r2SCAN+rVV10 predicts that HfRu(111) (Pm-3m)/Rb₂O(111) (Fm-3m) (remark: this method failed a lab check: work of separation) has a separation work of 2.01 J/m2.
r2SCAN+rVV10 gives P213 PtAl(110) on P63/mmc Ru(10-11) a separation work of 3.99 J/m2, a minimum distance across the interface d_min of 2.40 Å and a contact potential difference Φ(film) − Φ(substrate) of -0.342 eV.
r2SCAN+rVV10 gives I41/a SrMoO4(001) on I-4 Cu2ZnSnS4(001), fit 2 a separation work of 0.737 J/m2, a minimum distance across the interface d_min of 2.06 Å and a potential step due to the interface dipole of -0.865 eV.
r2SCAN+rVV10 with HSE06 band edges predicts that LaFeO₃(100) (Pnma) on a CsH(110) (Fm-3m) substrate has a valence band offset (film relative to the substrate) of -0.263 eV and a conduction band offset (film relative to the substrate) of 0.173 eV.
r2SCAN+rVV10 gives CaTe(100) (Fm-3m)/HgCdTe₂(001) (P-4m2) [zincblende (100)] a separation work of 0.554 J/m2, a minimum distance across the interface d_min of 3.23 Å and a potential step due to the interface dipole of -0.584 eV.
r2SCAN+rVV10 with HSE06 band edges gives ZnSe(110) (F-43m) on a Li₂S(110) (Fm-3m) substrate a valence band offset (film relative to the substrate) of 1.21 eV and a conduction band offset (film relative to the substrate) of -0.769 eV.
r2SCAN+rVV10 predicts that ZrO₂(110) (Fm-3m)/GeS(001) (Pnma) has a separation work of 1.02 J/m2, a minimum distance across the interface d_min of 1.87 Å and a potential step due to the interface dipole of -0.523 eV.
r2SCAN+rVV10 predicts that Bi(0001) on Li2SiO3(100) (lithium metasilicate structure) (remark: this method failed a lab check: a work of adhesion's change between two substrates) has an ideal work of separation (W_sep) of 0.220 J/m2, a work of adhesion (capped at twice the metal surface energy) of 0.224 J/m2 and a contact angle of 106 degrees.